First-principles data

hybrid DFT (HSE06) predicts that the (110) face of KNaPdSe2 (Cmc21, no. 36) (7.1 Å film) (remark: doubtful: it includes the strain energy of another functional's geometry) has a surface formation energy of 0.7 J/m2.
DFT (PBEsol) predicts that the (100) face of LaPtAuSi2 (P4/nmm, no. 129) (6.5 Å film) has a surface formation energy of 1.5 J/m2.
PET-OMat-S (machine-learned potential) predicts that the (100) face of RbNa2AuO2 (Pnnm, no. 58) (11.2 Å film) has a surface formation energy of 0.5 J/m2.
optB88-vdW predicts that the (110) face of RhAuGa3 (C2/m, no. 12) (13.1 Å film) (remark: doubtful: it includes the strain energy of another functional's geometry) has a surface formation energy of 0.8 J/m2.
DFT (PBEsol) gives the (110) face of HfZr2CN2 (I4/mmm, no. 139) (11.4 Å film) a surface formation energy of 1.7 J/m2.
DFT (r2SCAN) gives the (10-10) face of alpha-uranium(VI) oxide (P-3m1, no. 164) (19.5 Å film) a surface formation energy of 0.7 J/m2.
hybrid DFT (HSE06) gives the (101) face of Zr4CoPd (P4/mcc, no. 124) (4.1 Å film) (remark: doubtful: it includes the strain energy of another functional's geometry) a surface formation energy of 1.7 J/m2.
DFT (PBEsol) gives the (100) surface of Ag2CdSiS4 (I-42m) (11.0 Å film) a surface formation energy of 0.7 J/m2.
DFT (r2SCAN) gives the (001) face of ZrTiN (C2/m, no. 12) (4.9 Å film) a surface formation energy of 1.9 J/m2.
DFT (PBEsol) gives the (100) face of Cu2ZnAl2 (Pmmn, no. 59) (8.1 Å film) a surface formation energy of 1.4 J/m2.
hybrid DFT (HSE06) predicts that the (001) face of LaRh4Sn6 (I-42m, no. 121) (14.4 Å film) (remark: doubtful: it includes the strain energy of another functional's geometry) has a surface formation energy of 1.2 J/m2.
EAM (force field) predicts that the (110) face of Ag2Cu (Fmmm, no. 69) (7.6 Å film) has a surface formation energy of 1.1 J/m2.
DFT (PBEsol) predicts that the (001) face of CuI2Br (P21/m, no. 11) (10.3 Å film) has a surface formation energy of 0.2 J/m2.
hybrid DFT (HSE06) predicts that the (010) face of scandium(III) telluride (P21/m, no. 11) (8.1 Å film) has a surface formation energy of 0.5 J/m2.
HSE12 predicts that the (10-10) face of Mg3Y3AuCu2 (P-62m, no. 189) (6.4 Å film) (remark: doubtful: it includes the strain energy of another functional's geometry) has a surface formation energy of 1.2 J/m2.
r²SCAN+SOC gives the (001) face of Mg2Pd4Sn3 (C2/m, no. 12) (9.1 Å film) (remark: doubtful: it includes the strain energy of another functional's geometry) a surface formation energy of 0.8 J/m2.